Computed values

| Compound | Symmetry | Method | r2SCAN E_g w/o SOC [eV] |
|---|---|---|---|
| CsNaLiP | R3m | DFT-r2SCAN | 0.48 |